Relaxed structures from a DFT study of these cases:
- C on O's site with added H near the interface of amorphous HfO2 on amorphous InGaZn4O7
- C on O's site near the interface of amorphous HfO2 on amorphous InGaZn4O7

They can include metastable forms and reference structures, such as a clean host or a free molecule. Learned potentials proposed many of the starting structures, and made any amorphous part.

A periodic cell (CGa11Hf40In11O156Zn44), relaxed in r2SCAN:
263
Lattice="11 0 0 0 11 0 0 0 26.5684" pbc="T T T"
O 4.398 8.579 0.137
O 10.94 7.088 0.55
O 2.948 6.451 0.675
In 1.466 2.49 0.846
O 6.77 8.937 0.927
O 9.719 9.467 0.876
Zn 7.342 7.078 1.114
Zn 0.152 10.761 1.055
O 6.175 5.517 1.311
Zn 5.892 1.763 1.44
O 1.88 9.946 1.425
O 1.274 4.452 1.483
Zn 2.873 8.342 1.467
O 5.168 10.948 1.507
In 7.987 10.483 1.585
O 10.855 1.548 2.027
Zn 4.434 5.994 1.986
Zn 3.328 0.038 2.149
Zn 10.161 7.9 2.184
O 7.805 1.424 2.277
O 2.625 1.835 2.474
Zn 5.533 9.123 2.519
O 5.392 3.214 2.583
O 8.892 4.106 2.687
Zn 6.916 4.341 2.708
Ga 9.295 2.341 2.775
O 8.419 7.234 2.788
O 4.236 7.779 2.889
Zn 1.472 5.162 3.223
O 3.454 5.392 3.61
O 7.041 9.947 3.587
Zn 0.981 1.817 3.716
In 3.734 3.185 3.75
O 0.112 6.501 3.657
O 10.246 9.166 3.926
O 3.982 10.57 4.009
In 9.037 5.694 4.133
Zn 5.778 0.197 4.43
O 1.712 3.503 4.436
O 9.946 1.866 4.519
Zn 8.198 8.678 4.46
O 7.08 4.87 4.632
Ga 3.596 7.016 4.631
O 2.183 8.355 4.566
Zn 10.123 10.932 4.741
Ga 0.4 7.95 4.778
O 1.267 0.292 5.096
O 5.032 2.044 5.054
Ga 2.736 10.025 5.178
Zn 6.369 3.35 5.496
O 8.269 7.191 5.679
O 5.035 7.372 5.731
Zn 1.042 4.681 5.902
O 10.04 4.953 5.874
Zn 9.56 3.053 6.117
Zn 6.517 6.14 6.106
O 8.873 10.396 6.127
O 2.377 6.089 6.204
O 5.987 10.819 6.425
Ga 1.192 1.352 6.645
O 0.096 7.944 6.59
Zn 4.689 1.31 6.808
O 7.766 2.411 6.76
O 0.468 3 6.924
O 5.351 4.489 6.89
Zn 5.304 8.943 6.851
O 3.267 9.49 6.903
Ga 7.664 0.49 6.977
In 9.458 6.581 7.338
O 2.859 1.131 7.405
Zn 3.72 5.335 7.443
Zn 10.188 9.575 7.375
Zn 1.992 7.687 7.558
O 0.085 0.317 7.702
O 7.617 5.548 7.99
In 6.591 3.672 8.441
O 5.233 2.035 8.547
O 6.252 8.335 8.46
Ga 2.672 10.469 8.499
Zn 0.638 3.927 8.705
O 10.685 5.609 8.746
O 3.484 6.891 8.736
O 7.659 0.277 8.797
O 9.357 8.415 8.752
O 2.596 4.17 8.905
O 1.447 9.117 8.872
Zn 3.3 2.38 9.22
Ga 0.24 0.958 9.433
O 4.201 10.255 9.643
Zn 5.751 0.561 9.687
In 6.766 6.493 9.651
Zn 4.556 8.308 9.676
O 2.041 0.806 9.829
O 10.679 2.636 9.793
In 7.68 9.378 9.866
O 5.357 4.94 10.085
In 10.883 8.985 10.296
O 7.388 3.16 10.435
In 3.297 5.568 10.409
O 10.078 10.945 10.382
Zn 8.28 1.394 10.471
Ga 10.29 5.967 10.489
O 8.456 6.12 10.921
O 6.284 8.053 10.988
O 4.043 2.14 11.056
O 0.546 7.174 11.056
O 6.914 0.071 11.205
Zn 5.568 3.362 11.348
In 3.365 0.023 11.549
O 3.727 7.394 11.503
O 8.986 8.907 11.523
Zn 10.812 2.663 11.74
Zn 8.49 4.277 11.681
O 10.537 4.601 11.723
O 1.568 9.938 11.976
Zn 2.031 8.075 12.108
O 2.543 4.729 12.204
O 9.155 1.694 12.33
Zn 9.379 10.703 12.252
Zn 2.779 2.681 12.495
Zn 8.149 7.478 12.583
Ga 5.16 7.993 12.579
O 4.776 9.803 12.65
O 1.015 1.911 13.006
Zn 0.754 5.436 13.036
Zn 6.464 10.824 13.121
O 5.244 3.737 13.262
O 6.351 6.804 13.383
O 3.776 0.984 13.463
O 8.29 4.115 13.603
O 1.436 7.172 13.712
Zn 1.05 10.889 13.7
Zn 3.572 4.884 13.891
O 9.412 6.754 13.935
O 10.156 9.989 13.894
Ga 8.467 2.28 14.02
Zn 6.528 4.941 13.995
O 7.21 9.175 14.12
Zn 10.743 8.1 14.232
O 2.881 3.139 14.512
C 6.964 1.188 14.578
O 0.045 4.478 14.632
Zn 4.046 10.252 14.563
O 4.455 8.122 14.654
Hf 4.792 2.169 14.8
O 2.197 9.693 14.878
Hf 0.941 2.676 15.042
Hf 9.297 5.262 15.314
Hf 8.635 10.135 15.27
O 9.78 2.035 15.37
Hf 2.536 7.704 15.414
O 3.057 5.744 15.531
Hf 6.424 7.728 15.475
O 1.07 0.784 15.558
O 7.228 5.855 15.616
O 7.367 0.678 16.007
O 4.618 0.632 16.109
O 5.035 3.761 16.104
O 0.578 8 16.106
O 8.385 8.304 16.163
O 8.187 3.825 16.325
O 10.111 10.042 16.603
O 1.729 3.298 16.85
Hf 1.264 10.264 16.849
O 5.845 9.111 16.909
O 5.341 6.552 17.028
O 9.813 6.018 17.148
Hf 3.329 4.583 17.2
O 2.85 8.733 17.207
Hf 8.805 2.109 17.268
Hf 6.589 4.725 17.397
Hf 10.031 8.025 17.427
Hf 5.8 0.035 17.623
O 1.963 0.651 18.084
O 10.205 3.476 18.159
Hf 4.431 7.888 18.185
O 10.262 1.007 18.26
O 7.257 2.922 18.356
O 2.973 6.211 18.377
Hf 0.927 2.257 18.537
O 4.872 4.248 18.547
O 7.66 0.378 18.551
O 0.252 9.383 18.628
O 7.66 5.853 18.777
O 8.706 8.654 18.897
O 4.744 9.866 18.925
O 5.132 1.461 19.191
O 2.325 3.782 19.229
Hf 9.539 5.113 19.213
O 0.306 6.841 19.361
Hf 9.41 10.568 19.478
O 5.598 7.42 19.829
Hf 4.179 3.217 20.123
Hf 1.829 5.644 20.134
Hf 7.185 2.007 20.244
Hf 7.643 7.655 20.281
O 8.6 3.667 20.437
Hf 1.046 8.725 20.353
O 0.633 1.974 20.542
O 2.388 10.268 20.543
Hf 4.349 10.932 20.537
O 8.953 1.116 20.698
O 10.931 4.646 20.743
O 2.73 7.544 20.673
O 8.987 6.403 20.951
O 10.87 10.318 21.024
O 5.9 3.362 21.127
O 3.342 1.618 21.182
O 3.584 4.969 21.213
O 8.351 9.504 21.244
O 6.225 0.434 21.3
Hf 9.98 2.704 21.563
Hf 4.689 7.349 21.68
Hf 1.575 0.667 21.84
O 4.698 9.429 21.889
O 10.964 7.959 22.052
O 6.705 7.97 22.15
O 1.403 5.895 22.331
Hf 10.213 5.864 22.49
O 5.776 5.849 22.625
O 7.881 2.482 22.666
Hf 6.604 10.021 22.684
Hf 9.891 9.824 22.828
O 10.82 1.113 22.925
O 1.756 3.225 22.964
Hf 6.577 4.032 22.978
O 1.628 9.701 23.008
O 10.308 3.896 23.197
Hf 2.97 4.649 23.171
O 3.577 7.227 23.374
Hf 1.55 7.685 23.448
O 8.288 5.446 23.455
O 8.292 10.846 23.538
O 4.645 3.456 23.633
O 2.337 0.964 23.79
O 8.849 8.218 23.757
Hf 7.108 7.052 24.089
O 5.74 0.571 24.176
Hf 0.55 2.427 24.477
O 10.967 6.695 24.472
O 6.067 8.86 24.493
Hf 7.768 1.46 24.649
O 10.773 9.649 24.734
Hf 4.071 1.851 24.844
Zn 9.155 4.091 24.906
O 2.465 5.632 24.886
O 7.195 3.535 24.971
Hf 1.84 10.397 25.021
O 9.555 2.053 25.104
O 5.598 6.075 25.245
O 2.151 8.373 25.273
Hf 3.907 7.118 25.49
O 2.412 2.871 25.588
Hf 9.851 8.072 25.638
O 0.001 4.068 25.735
O 3.684 10.986 25.734
O 8.178 6.993 25.906
O 0.817 0.854 26.055
Hf 5.568 10.137 26.057
O 7.296 0.327 26.293
Zn 5.915 4.363 26.265
O 5.127 2.556 26.367
Hf 1.089 5.616 26.417

A periodic cell (CGa11Hf40In11O156Zn44, charge +1, net moment 1 μB), relaxed in r2SCAN:
263
Lattice="11 0 0 0 11 0 0 0 26.5684" pbc="T T T"
O 4.402 8.582 0.199
O 10.954 7.095 0.534
O 2.963 6.459 0.689
In 1.475 2.481 0.841
O 9.744 9.477 0.826
O 6.781 8.94 0.947
Zn 0.204 10.744 1.046
Zn 7.353 7.08 1.111
O 6.194 5.515 1.301
Zn 5.905 1.771 1.443
O 1.289 4.444 1.489
Zn 2.879 8.331 1.524
O 5.175 10.959 1.511
O 1.881 9.926 1.552
In 8.014 10.489 1.562
O 10.874 1.542 2.006
Zn 4.46 5.995 1.998
Zn 3.344 0.035 2.188
O 7.833 1.436 2.22
Zn 10.186 7.908 2.169
O 2.645 1.836 2.468
Zn 5.548 9.13 2.545
O 5.414 3.211 2.596
Ga 9.315 2.349 2.747
O 8.91 4.114 2.673
Zn 6.936 4.342 2.698
O 8.442 7.244 2.776
O 4.27 7.767 2.931
Zn 1.503 5.167 3.224
O 3.483 5.383 3.615
O 7.067 9.971 3.587
Zn 0.995 1.808 3.7
O 0.132 6.507 3.653
In 3.749 3.178 3.753
O 10.251 9.174 3.915
O 4.016 10.556 4.032
In 9.053 5.7 4.122
O 1.724 3.492 4.426
Zn 8.208 8.67 4.425
Zn 5.802 0.188 4.466
O 9.948 1.87 4.495
O 7.098 4.875 4.626
O 2.201 8.361 4.586
Ga 3.608 7.007 4.658
Zn 10.117 10.94 4.724
Ga 0.414 7.965 4.767
O 1.282 0.294 5.088
O 5.051 2.026 5.065
Ga 2.753 10.029 5.192
Zn 6.379 3.349 5.475
O 8.277 7.21 5.671
O 5.039 7.372 5.794
Zn 1.024 4.678 5.864
O 10.03 4.959 5.872
Zn 9.553 3.051 6.094
O 2.367 6.077 6.147
Zn 6.533 6.133 6.102
O 8.884 10.439 6.137
O 5.99 10.8 6.473
Ga 1.201 1.363 6.623
O 0.096 7.971 6.585
Zn 4.7 1.323 6.83
O 7.767 2.415 6.77
O 0.451 2.996 6.898
O 5.361 4.465 6.873
Zn 5.296 8.944 6.905
O 3.268 9.521 6.933
Ga 7.665 0.499 7.005
In 9.456 6.598 7.335
O 2.86 1.169 7.412
Zn 3.708 5.298 7.368
Zn 10.17 9.596 7.369
Zn 1.92 7.667 7.546
O 0.14 0.301 7.71
O 7.593 5.599 7.971
In 6.61 3.679 8.427
Ga 2.626 10.521 8.503
O 5.241 2.04 8.58
Zn 0.678 3.972 8.641
O 3.425 6.856 8.631
O 10.795 5.694 8.694
O 6.147 8.365 8.691
O 7.64 0.264 8.825
O 2.628 4.164 8.849
O 9.344 8.455 8.755
O 1.488 9.106 8.927
Zn 3.296 2.378 9.224
Ga 0.222 1.037 9.409
Zn 4.307 8.355 9.538
Zn 5.743 0.528 9.68
In 6.766 6.495 9.688
O 4.153 10.308 9.677
O 2.006 0.829 9.842
O 10.706 2.728 9.755
In 7.699 9.389 9.931
O 5.376 4.939 10.103
In 3.314 5.584 10.338
In 10.891 9.068 10.298
O 10.073 0.064 10.407
O 7.421 3.157 10.401
Ga 10.37 5.991 10.443
Zn 8.268 1.372 10.506
O 8.541 6.125 10.81
O 3.97 2.165 11.089
O 0.528 7.249 11.098
O 6.874 0.027 11.243
Zn 5.595 3.269 11.29
O 3.713 7.547 11.29
O 6.593 7.839 11.329
O 9.087 9.043 11.518
In 3.319 0.074 11.596
Zn 10.808 2.728 11.693
Zn 8.495 4.343 11.656
O 10.563 4.65 11.719
O 2.623 4.864 12.147
Zn 2.031 8.119 12.109
O 1.523 10.008 12.094
O 9.152 1.773 12.336
Zn 2.71 2.903 12.442
Zn 9.486 10.798 12.351
Zn 8.269 7.594 12.516
Ga 5.135 7.963 12.463
O 4.722 9.755 12.743
O 0.99 2.082 13.038
O 5.5 3.343 13.229
Zn 0.364 5.71 13.16
Zn 6.479 10.631 13.152
O 3.586 0.992 13.533
O 8.209 4.266 13.584
O 5.194 6.517 13.659
O 9.597 6.763 13.682
Zn 1.034 0.01 13.798
Zn 3.402 5.436 13.819
O 1.538 7.259 13.769
Zn 6.355 4.905 13.948
Ga 8.457 2.446 13.976
O 7.16 8.698 13.974
O 10.009 10.024 14.041
Zn 10.773 8.23 14.227
C 7.253 0.982 14.542
O 2.857 3.406 14.474
Hf 4.563 2.362 14.713
Zn 3.926 10.391 14.69
O 10.905 4.687 14.799
Hf 0.805 2.867 15.011
O 2.041 9.831 15.102
O 4.308 8.509 15.17
O 9.761 2.273 15.33
Hf 9.137 5.613 15.426
Hf 8.421 9.751 15.428
O 6.988 5.856 15.549
Hf 6.083 7.694 15.541
O 0.913 0.961 15.596
Hf 2.427 7.84 15.641
O 2.999 5.893 15.662
O 7.543 0.769 15.907
O 4.766 0.768 16.032
O 8.706 7.757 15.989
O 5.006 3.851 16.083
O 0.465 8.043 16.128
O 8.213 3.986 16.373
O 6.623 9.422 16.534
O 1.682 3.331 16.834
O 9.835 9.954 16.768
Hf 1.032 10.452 16.93
Hf 3.272 4.553 17.137
Hf 8.871 2.198 17.22
O 5.26 6.787 17.24
O 9.893 5.897 17.343
Hf 6.539 4.754 17.43
Hf 5.931 0.095 17.508
O 2.63 8.73 17.499
Hf 10.108 7.896 17.584
O 2.05 0.699 18.065
O 10.406 0.939 18.095
O 7.274 2.985 18.329
O 10.187 3.399 18.273
O 2.818 6.094 18.373
O 7.74 0.495 18.481
Hf 0.96 2.269 18.541
O 4.828 4.267 18.529
Hf 4.068 7.752 18.538
O 0.19 9.418 18.692
O 4.894 9.8 18.688
O 7.6 5.869 18.8
O 8.611 8.634 18.803
O 5.186 1.464 19.114
O 2.318 3.737 19.267
Hf 9.438 5.05 19.269
O 0.365 6.936 19.401
Hf 9.423 10.534 19.381
O 5.606 7.424 19.902
Hf 4.194 3.21 20.117
Hf 7.21 1.993 20.194
Hf 1.804 5.582 20.163
Hf 7.638 7.683 20.276
Hf 4.392 10.904 20.348
Hf 1.085 8.726 20.354
O 2.448 10.248 20.422
O 0.665 1.963 20.54
O 8.556 3.658 20.504
O 2.899 7.551 20.468
O 9.007 1.119 20.606
O 10.924 4.655 20.732
O 8.994 6.415 20.94
O 10.934 10.336 21.015
O 3.399 1.555 21.111
O 5.915 3.335 21.117
O 8.465 9.478 21.138
O 6.251 0.4 21.201
O 3.593 4.96 21.191
Hf 10.006 2.662 21.565
Hf 4.748 7.402 21.74
Hf 1.629 0.62 21.79
O 4.678 9.479 21.827
O 10.982 7.981 22.058
O 6.727 8.061 22.182
O 1.435 5.962 22.293
Hf 10.216 5.874 22.493
O 5.831 5.873 22.626
O 7.906 2.438 22.669
Hf 9.856 9.808 22.747
Hf 6.488 10.118 22.737
O 10.868 1.127 22.898
O 1.781 9.68 22.933
O 1.818 3.314 22.993
Hf 6.632 4.026 22.95
O 10.335 3.896 23.178
Hf 3.047 4.724 23.178
O 8.311 5.45 23.448
O 3.55 7.205 23.356
Hf 1.522 7.708 23.494
O 8.272 10.827 23.496
O 4.691 3.488 23.631
O 2.36 1.002 23.74
O 8.863 8.207 23.744
O 5.741 0.574 24.121
Hf 7.124 7.07 24.085
Hf 0.605 2.442 24.446
O 10.96 6.671 24.471
O 5.979 8.839 24.509
Hf 7.814 1.459 24.642
O 10.861 9.576 24.617
Hf 4.09 1.884 24.835
Zn 9.196 4.082 24.902
O 2.475 5.658 24.905
O 7.237 3.533 24.95
Hf 1.882 10.419 24.951
O 9.599 2.034 25.078
O 5.603 6.083 25.241
O 2.2 8.412 25.283
Hf 3.925 7.147 25.509
O 2.444 2.861 25.601
Hf 9.866 8.085 25.622
O 3.703 -0.001 25.707
O 0.033 4.053 25.732
O 8.186 7.02 25.9
O 0.853 0.826 26.025
Hf 5.559 10.127 26.097
Zn 5.947 4.372 26.242
O 7.306 0.293 26.252
O 5.178 2.552 26.346
Hf 1.107 5.611 26.434

A periodic cell (CGa11Hf40In11O156Zn44, charge +1, net moment 1 μB), relaxed in r2SCAN:
263
Lattice="11 0 0 0 11 0 0 0 26.5684" pbc="T T T"
O 4.398 8.594 0.114
O 10.938 7.106 0.545
O 2.951 6.456 0.652
In 1.474 2.511 0.842
O 6.763 8.954 0.922
O 9.714 9.483 0.881
Zn 0.139 10.786 1.049
Zn 7.332 7.096 1.11
O 6.17 5.533 1.304
O 1.885 9.971 1.349
Zn 5.884 1.783 1.443
Zn 2.87 8.358 1.44
O 1.272 4.471 1.473
O 5.169 10.966 1.5
In 7.978 10.499 1.583
O 10.852 1.566 2.019
Zn 4.424 5.999 1.975
Zn 3.323 0.05 2.129
Zn 10.154 7.91 2.183
O 7.795 1.439 2.27
O 2.621 1.844 2.468
Zn 5.524 9.137 2.514
O 5.38 3.236 2.58
O 8.887 4.118 2.672
Zn 6.911 4.354 2.698
Ga 9.289 2.354 2.764
O 8.41 7.243 2.784
O 4.221 7.792 2.867
Zn 1.46 5.171 3.22
O 3.442 5.404 3.601
O 7.034 9.955 3.584
Zn 0.972 1.824 3.711
In 3.723 3.196 3.747
O 0.1 6.508 3.652
O 10.235 9.174 3.926
O 3.974 10.57 3.99
In 9.034 5.695 4.123
Zn 5.767 0.205 4.422
O 1.702 3.51 4.43
Zn 8.183 8.666 4.436
O 9.932 1.871 4.509
O 7.079 4.867 4.626
Ga 3.59 7.03 4.608
O 2.172 8.359 4.555
Zn 10.1 10.94 4.731
Ga 0.389 7.955 4.775
O 5.02 2.047 5.049
O 1.262 0.298 5.087
Ga 2.727 10.03 5.163
Zn 6.358 3.351 5.486
O 8.261 7.191 5.672
O 5.026 7.375 5.712
Zn 1.032 4.678 5.9
O 10.033 4.949 5.867
Zn 9.547 3.051 6.107
Zn 6.51 6.142 6.085
O 8.867 10.414 6.137
O 2.362 6.089 6.209
O 5.975 10.824 6.42
Ga 1.185 1.345 6.64
O 0.086 7.943 6.588
Zn 4.678 1.312 6.801
O 7.755 2.41 6.769
Zn 5.3 8.947 6.825
O 0.453 2.988 6.922
O 5.352 4.493 6.888
O 3.256 9.492 6.89
Ga 7.647 0.491 6.983
In 9.456 6.571 7.324
O 2.851 1.136 7.413
Zn 3.715 5.332 7.425
Zn 10.169 9.567 7.36
Zn 1.987 7.676 7.547
O 0.11 0.285 7.708
O 7.625 5.53 7.984
In 6.597 3.659 8.428
O 6.26 8.332 8.426
O 5.228 2.034 8.544
Ga 2.66 10.461 8.484
Zn 0.631 3.91 8.697
O 10.693 5.603 8.733
O 3.494 6.883 8.734
O 7.635 0.266 8.809
O 9.355 8.409 8.753
O 2.587 4.162 8.899
O 1.468 9.088 8.89
Zn 3.296 2.374 9.204
Ga 0.23 0.944 9.43
In 6.747 6.49 9.612
Zn 4.552 8.309 9.641
O 4.192 10.251 9.634
Zn 5.734 0.561 9.689
O 2.03 0.794 9.834
O 10.662 2.62 9.791
In 7.671 9.369 9.849
O 5.362 4.93 10.093
In 10.882 8.972 10.281
O 7.384 3.137 10.436
In 3.3 5.552 10.396
O 10.063 10.935 10.383
Zn 8.282 1.376 10.478
Ga 10.286 5.95 10.468
O 8.445 6.115 10.892
O 6.248 8.056 10.944
O 4.029 2.137 11.051
O 0.51 7.165 11.083
O 6.889 0.1 11.23
Zn 5.559 3.349 11.345
In 3.325 0.008 11.525
O 3.719 7.346 11.533
O 8.961 8.906 11.521
Zn 8.469 4.273 11.65
Zn 10.796 2.647 11.733
O 10.509 4.583 11.71
O 1.537 9.915 11.975
Zn 2.025 8.055 12.106
O 2.507 4.709 12.182
Zn 9.406 10.664 12.262
O 9.157 1.642 12.363
Zn 2.732 2.679 12.443
Zn 8.206 7.42 12.525
Ga 5.164 7.984 12.549
O 4.73 9.78 12.63
O 0.999 1.895 13.005
Zn 0.706 5.439 13.028
Zn 6.363 10.833 13.088
O 5.239 3.747 13.275
O 3.764 0.962 13.444
O 6.428 6.891 13.383
O 8.261 4.115 13.576
O 1.458 7.144 13.719
Zn 1.062 10.869 13.706
Zn 3.525 4.897 13.852
O 9.444 6.737 13.901
O 10.16 9.956 13.924
Ga 8.511 2.311 14.016
Zn 6.512 4.99 13.969
O 7.171 9.382 14.212
Zn 10.773 8.069 14.263
O 2.853 3.13 14.484
C 6.971 1.237 14.621
O 0.002 4.442 14.617
Zn 4.038 10.235 14.563
O 4.484 8.128 14.667
Hf 4.682 2.201 14.787
O 2.193 9.668 14.869
Hf 0.911 2.656 15.043
Hf 9.278 5.277 15.31
O 9.78 1.976 15.38
Hf 2.562 7.69 15.417
Hf 8.727 10.111 15.352
O 3.074 5.727 15.514
Hf 6.443 7.772 15.49
O 1.1 0.771 15.562
O 7.219 5.868 15.6
O 7.336 0.718 15.908
O 4.617 0.638 16.086
O 5.012 3.749 16.111
O 0.615 7.94 16.124
O 8.451 8.278 16.133
O 8.169 3.8 16.276
O 10.194 9.996 16.66
O 1.724 3.3 16.828
O 5.891 9.138 16.94
Hf 1.324 10.27 16.88
O 5.359 6.593 17.015
O 9.805 5.989 17.136
Hf 3.32 4.597 17.204
O 2.888 8.767 17.189
Hf 8.826 2.143 17.309
Hf 6.592 4.745 17.39
Hf 10.133 7.97 17.498
Hf 5.791 0.066 17.624
O 2.016 0.677 18.093
O 10.309 1.002 18.239
O 10.2 3.478 18.167
Hf 4.448 7.912 18.191
O 7.702 0.402 18.442
O 7.277 2.966 18.37
O 2.97 6.247 18.351
Hf 0.945 2.266 18.533
O 4.877 4.292 18.54
O 0.335 9.376 18.659
O 7.66 5.875 18.755
O 8.741 8.674 18.877
O 4.733 9.909 18.92
O 5.161 1.498 19.187
O 2.326 3.823 19.198
Hf 9.536 5.14 19.216
O 0.247 6.822 19.271
Hf 9.427 10.585 19.468
O 5.609 7.456 19.827
Hf 4.179 3.262 20.119
Hf 1.81 5.676 20.117
Hf 7.183 2.064 20.273
Hf 7.656 7.7 20.275
Hf 1.085 8.797 20.406
O 0.643 2.01 20.533
O 8.602 3.714 20.453
Hf 4.365 10.979 20.539
O 8.958 1.162 20.645
O 2.732 7.566 20.649
O 2.404 10.322 20.576
O 10.938 4.675 20.737
O 8.983 6.433 20.943
O 10.87 10.368 21.026
O 5.893 3.419 21.124
O 3.358 1.666 21.175
O 3.556 4.981 21.203
O 8.359 9.54 21.216
O 6.242 0.467 21.29
Hf 9.989 2.737 21.557
Hf 4.698 7.386 21.683
Hf 1.584 0.731 21.86
O 4.71 9.466 21.878
O 10.966 7.977 22.04
O 6.716 8.002 22.143
O 1.399 5.917 22.319
Hf 10.198 5.895 22.494
O 7.858 2.506 22.636
O 5.771 5.885 22.612
Hf 6.615 10.05 22.681
Hf 9.913 9.853 22.84
O 10.813 1.146 22.921
O 1.732 3.207 22.933
Hf 6.569 4.07 22.983
O 1.591 9.717 23.005
O 10.297 3.928 23.191
Hf 2.936 4.643 23.157
O 3.577 7.282 23.365
O 8.279 5.475 23.451
Hf 1.545 7.695 23.457
O 8.304 10.88 23.52
O 4.631 3.485 23.623
O 8.856 8.248 23.75
O 2.347 0.971 23.797
Hf 7.112 7.086 24.088
O 5.743 0.599 24.161
Hf 0.533 2.447 24.487
O 10.954 6.718 24.464
O 6.078 8.893 24.481
Hf 7.758 1.48 24.643
Hf 4.074 1.876 24.843
O 2.444 5.666 24.85
O 10.764 9.687 24.752
Zn 9.148 4.119 24.907
O 7.193 3.556 24.961
Hf 1.842 10.414 25.042
O 9.546 2.079 25.098
O 5.603 6.094 25.23
O 2.139 8.388 25.277
Hf 3.909 7.131 25.474
O 2.408 2.908 25.57
Hf 9.848 8.1 25.644
O 3.69 0.013 25.735
O 10.992 4.094 25.726
O 8.175 7.022 25.902
O 0.815 0.887 26.049
Hf 5.569 10.157 26.053
O 7.301 0.339 26.278
Zn 5.916 4.384 26.262
O 5.13 2.577 26.363
Hf 1.087 5.637 26.41
